1. InGaZnO4 in P2/m, vacancy of In, Ga and Zn ordered in rows, charge 0, spin 1/2, on the In site with 6 O at a mean 2.19 Å, about C1 symmetry, nucleus: O with 1 O at 1.31 Å, 1 Zn at 2.22 Å and 1 In at 2.39 Å, 1.31 Å from the atom with the most spin: HSE06 hybrid DFT (remark: the state is in doubt) isotropic part of the ¹⁷O hyperfine tensor -47.0 MHz, ¹⁷O anisotropic hfi parameter (A∥ − a)/2 -82.3 MHz, Voronoi spin population of the atom 0.469 electrons, PAW-sphere s spin population of the atom 0.009 electrons, p-orbital spin population in the atom's PAW sphere 0.387 electrons
2. quartz (SiO2) in P3221, Fe-for-Si substitution, charge +1, spin 3/2, about C2 symmetry, nucleus: O with 2 Si at 1.60 to 1.63 Å, 4.22 Å from the atom with the most spin, mean of 2 alike, the lower in isotropic coupling's size of 2 such: DD-PBE0 on HSE06 geometries isotropic part of the ¹⁷O hyperfine tensor -0.68 MHz, ¹⁷O anisotropic hfi parameter (A∥ − a)/2 -0.41 MHz, e²qQ/h for ¹⁷O -5.45 MHz, Voronoi spin population of the atom 0.002 electrons
3. beta-Ga2O3, native O interstitial adjacent to an Al-for-Ga substitution, charge +1, spin 1/2, on the Ga site with 6 O at a mean 2.00 Å, about C1 symmetry, nucleus: O with 3 Ga at 1.79 to 1.92 Å, 3.55 Å from the atom with the most spin: HSE06 hybrid DFT isotropic part of the ¹⁷O hyperfine tensor -2.42 MHz, ¹⁷O anisotropic hfi parameter (A∥ − a)/2 -2.59 MHz, e²qQ/h for ¹⁷O 6.78 MHz, EFG asymmetry parameter η 0.20, Voronoi spin population of the atom 0.012 electrons, p-orbital spin population in the atom's PAW sphere 0.011 electrons
4. alpha-quartz GeO2 in P3121, vacancy of O next to a vacancy of O, charge -1, spin 1/2, about C2 symmetry, nucleus: O with 2 Ge at 1.73 to 1.75 Å, 6.28 Å from the atom with the most spin, mean of 2 alike: DD-PBE0 on HSE06 geometries isotropic part of the ¹⁷O hyperfine tensor -3.78 MHz, ¹⁷O anisotropic hfi parameter (A∥ − a)/2 -0.44 MHz, e²qQ/h for ¹⁷O -7.69 MHz, Voronoi spin population of the atom 0.003 electrons
5. monoclinic ZrO2 in P21/c, interstitial O, charge +1, spin 1/2, about C1 symmetry, nucleus: O with 3 Zr at 2.07 to 2.15 Å and 1 O at 2.24 Å, 2.24 Å from the atom with the most spin: HSE06 hybrid DFT (remark: this charge is never the stable one) isotropic part of the ¹⁷O hyperfine tensor -28.5 MHz, ¹⁷O anisotropic hfi parameter (A∥ − a)/2 -28.0 MHz, e²qQ/h for ¹⁷O -1.71 MHz, EFG asymmetry parameter η 0.53, Voronoi spin population of the atom 0.165 electrons, PAW-sphere s spin population of the atom 0.005 electrons
6. baddeleyite-type HfO2, Ta interstitial, charge +2, spin 1/2, about C1 symmetry, nucleus: O with 3 Hf at 2.11 to 2.32 Å and 1 Ta at 2.19 Å, 2.19 Å from the atom with the most spin: DD-PBE0 on HSE06 geometries isotropic part of the ¹⁷O hyperfine tensor -2.37 MHz, ¹⁷O anisotropic hfi parameter (A∥ − a)/2 -2.97 MHz, Voronoi spin population of the atom 0.034 electrons
7. HfZrO4 in Pc, F on O's site next to interstitial H, polar orthorhombic phase, Hf and Zr in alternate (001) planes, charge -1, spin 1/2, on the O site with 1 Hf and 2 Zr at a mean 2.11 Å, about C1 symmetry, nucleus: O with 2 Hf at 2.04 to 2.08 Å, 1 Zr at 2.17 Å and 1 H at 2.32 Å, 3.38 Å from the atom with the most spin: PBEsol on HSE06 geometries (remark: this charge is never the stable one) isotropic part of the ¹⁷O hyperfine tensor -12.0 MHz, ¹⁷O anisotropic hfi parameter (A∥ − a)/2 -4.17 MHz, e²qQ/h for ¹⁷O 1.68 MHz, Voronoi spin population of the atom 0.048 electrons
8. zircon-type HfSiO4, Si vacancy, charge -1, spin 1/2, about C1 symmetry, nucleus: O with 1 O at 1.31 Å and 2 Hf at 2.17 to 2.30 Å, 1.31 Å from the atom with the most spin: PBEsol on HSE06 geometries isotropic part of the ¹⁷O hyperfine tensor -11.0 MHz, ¹⁷O anisotropic hfi parameter (A∥ − a)/2 -48.1 MHz, e²qQ/h for ¹⁷O -12.8 MHz, Voronoi spin population of the atom 0.282 electrons
9. alpha-Al2O3 in R-3c, H interstitial adjacent to a C-for-O substitution, charge 0, spin 1/2, about C1 symmetry, nucleus: O with 4 Al at 1.84 to 2.04 Å, 2.59 Å from the atom with the most spin: PBEsol on HSE06 geometries isotropic part of the ¹⁷O hyperfine tensor -20.5 MHz, ¹⁷O anisotropic hfi parameter (A∥ − a)/2 -7.64 MHz, e²qQ/h for ¹⁷O 2.03 MHz, Voronoi spin population of the atom 0.047 electrons
10. B4 ZnO, H interstitial adjacent to a Zn vacancy, charge +1, spin 1, about Cs symmetry, nucleus: O with 4 Zn at 1.95 to 1.99 Å, 3.04 Å from the atom with the most spin, mean of 2 alike: r²SCAN on HSE06 geometries (remark: in a test radical the isotropic part was over 25% off the all-electron value) isotropic part of the ¹⁷O hyperfine tensor -2.58 MHz, ¹⁷O anisotropic hfi parameter (A∥ − a)/2 -3.82 MHz
11. anatase TiO2 in I41/amd, Cu on Ti's site, charge -2, spin 1/2, about C2v symmetry, nucleus: O with 2 Ti at 1.86 to 1.93 Å and 1 Cu at 1.96 Å, 1.96 Å from the atom with the most spin, mean of 2 alike: HSE06 hybrid DFT isotropic part of the ¹⁷O hyperfine tensor -44.6 MHz, ¹⁷O anisotropic hfi parameter (A∥ − a)/2 -7.76 MHz, e²qQ/h for ¹⁷O -1.97 MHz, EFG asymmetry parameter η 0.33, Voronoi spin population of the atom 0.044 electrons, PAW-sphere s spin population of the atom 0.005 electrons